Computed values

Formula  Symmetry  Theory  Remark  Result
Rb4Pu3SnTe8  R-3m  r2SCAN+rVV10  -  local magnetic moment on Pu 4.83 μB
CaMg10Ag2  Fmmm  r²SCAN  -  interband ε2 at 3 eV 4.7; interband ε2 at 5 eV 1.5
ScMo3Fe8  P3m1  r²SCAN  -  bulk modulus 173 GPa
MgPd5Se  P4/mmm  r²SCAN  metallic, and in good metals electrons carry most of the heat  electronic heat conductivity λe at room temperature by the Wiedemann–Franz–Lorenz law 27 W m-1 K-1; ratio of bulk to shear moduli (K/G) 2.81; longitudinal sound velocity 4.69 km/s; shear wave velocity 2.30 km/s; average elastic wave velocity vm 2.58 km/s; ΘD 306 K; lower limit of lattice thermal conductivity 0.81 W m-1 K-1
BaAu11In  C2/m  r²SCAN  -  distance between nearest gold atoms 2.78 Å; shortest Au–In bond length 2.78 Å; shortest Ba–Au bond length 3.41 Å
Na2BaCeF8  I-4m2  r2SCAN shifted to the HSE06 gap  -  long-wavelength refractive index 1.54; high-frequency dielectric constant ε∞ 2.36; n at 589 nm 1.56; double refraction at long wavelengths 0.007; birefringence (λ = 589 nm) 0.008; Abbe number Vd 34
Fe4ZnGa11  P2/m  r²SCAN  -  Ga 4p orbital occupancy per atom 2.1; band center ε_4p − E_VBM of occupied Ga states -3.91 eV
Ba2Au4SnSb3  P-4m2  r2SCAN+rVV10  -  reflectance dip wavelength 690 nm; reflectivity at the dip 46 %